First-principles data

1. normal Al-O bond in the near-interface region of Al2O3 on As-terminated In0.5Ga0.5As(001), 1.0 Å into the amorphous Al2O3 from interface 1, the upper As-terminated (001) face of In0.5Ga0.5As against Al2O3, total charge 0, reaction: Al-O + NH3 → Al-NH2 + H-O: r²SCAN + harmonic transition-state theory (remark: one path at one site in one model; the bonds that change differ from those named; an end point may not be fully relaxed; only H's modes are counted; no tunnelling; not checked against measurements) forward H/D kinetic isotope effect at 125 °C 3.6, forward H/D kinetic isotope effect at 400 °C 2.3
2. V_O near the SiO2/GaN(1-100) interface, 0.7 Å into the amorphous SiO2 from interface 1, total charge 0, reaction: the O vacancy + H2 → 2 H on its cations: r²SCAN + harmonic transition-state theory (remark: one path at one site in one model; an end point may not be fully relaxed; more than one step, with one saddle converged; only H's modes are counted; no tunnelling; not checked against measurements) forward H/D kinetic isotope effect at 125 °C 2.1, forward H/D kinetic isotope effect at 400 °C 2.0